crystal; space group; theory; theoretical band gap [eV]
C8H6F3IO6S; P-1, triclinic; HSE06; 4.33
C16H24O6; P-1; HSE06; 4.32
Br4CuLa; C2/c, monoclinic; HSE06; 3.95
scandium bismuthide; P6_3/mmc, hexagonal; HSE06; 0.00
Ag2CrV2Te6; C2/m; HSE06; 0.00
CoGeRuTi; F-43m, cubic; r2SCAN; 0.00
RhSi2Sr; Cmcm, orthorhombic; r2SCAN; 0.00
Tl3NbSe2S2; Fmm2; HSE06; 2.32
barium metasilicate; P2_1/c, monoclinic; r2SCAN; 5.49
Cs3RbSc2Br9; P-3m1; HSE06; 0.00
Ca2Cl5Cs; Immm, orthorhombic; HSE06; 6.13
CuO8P2Te; P2_1/m, monoclinic; HSE06; 4.08